Calculated properties

compound; space group; case; theory; WF [eV]
Ti2Mo3Si4; P21/c; (100) surface, 12.3 Å film; AM05; 4.53